| formula | symmetry | method | formation energy [eV/atom] | experimental value |
|---|---|---|---|---|
| CsCeZnTe3 | Cmcm | r²SCAN+rVV10 | -1.31 | - |
| two-layer pseudowollastonite (calcium metasilicate) | - | HSE06 hybrid DFT | -3.12 | formation enthalpy -377.4 kcal/mol (α (pseudowollastonite), 298 K) |
| V5Ge3 | I4/mcm | r²SCAN+rVV10 | -0.44 | formation enthalpy -0.4299 eV/atom (tetragonal, 298 K) |
| La4Zn3O9 | P21/c | r2SCAN meta-GGA | -2.86 | - |
| double perovskite NiMnSc₂O₆ | - | r²SCAN+U | -2.78 | - |
| B2 CaCd | #221 | r2SCAN meta-GGA | -0.38 | - |
| Ca3RhSb2 | Pnma | r²SCAN+rVV10 | -1.01 | - |
| Ca₁₈Ga₁₈TeSe₁₇S₂₇ | #156 | vdW-DF-cx | -1.32 | - |
| Tl₂Cu₂ZrTe₄ | #21 | r²SCAN+rVV10 | -0.48 | - |
| La2Zn5Sn | Amm2 | r²SCAN+rVV10 | -0.45 | - |
| Pt₂Cu | #164 | r2SCAN meta-GGA | -0.12 | - |
| ScTiN | #62 | r2SCAN meta-GGA | -1.36 | - |
| Sc4GeS3 | I4/mmm | r²SCAN+rVV10 | -1.89 | - |
| Tl₂Te₅O₁₃ | #2 | r²SCAN+rVV10 | -1.06 | - |
| HfZn2Al | P4/mmm | DFT (PBEsol) | -0.34 | - |
| Ca3C3Br2 | Cmcm | r²SCAN+rVV10 | -1.07 | - |
| GdMn₂Ge₂ | #139 | r2SCAN meta-GGA | -0.58 | - |
| K2CN2 | C2/m | r2SCAN meta-GGA | -0.60 | - |
| TiPt6Ga | P4/mmm | r2SCAN meta-GGA | -0.73 | - |
| Pa₂VS₆ | #12 | r²SCAN+rVV10 | -1.70 | - |
| Sr₃Ca₂Bi₃ | #193 | r²SCAN+rVV10 | -1.06 | - |
| Ti₈C₅ | #166 | r2SCAN meta-GGA | -0.85 | - |
| Zr7Ir2Te2 | Imm2 | r2SCAN meta-GGA | -0.79 | - |
| Fe3Ni | P4/mmm | r2SCAN meta-GGA | -0.04 | - |